First-principles data

Q: What does r²SCAN give for the (123) Fe5Co6Al surface (space group Immm)?
A: The work function is 4.87 eV.